DFT results

Compound  Symmetry  Functional  m_net per magnetic atom (spins free to rotate) [μ_B]
Cu2FeRh3O7  P63/mmc  r2SCAN+U  0.00